PBEsol, at 300 K with vibrations predicts that ScRe3OsSi2 (scandium rhenium osmium silicide) in Amm2 has a mean atomic volume at T = 300 K from the PBEsol functional with lattice vibrations of 15.32 Å³/atom. PBEsol, at 300 K with vibrations gives quadruple perovskite LaCu3Mn4O12 a mean atomic volume at T = 300 K from the PBEsol functional with lattice vibrations of 9.60 Å³/atom.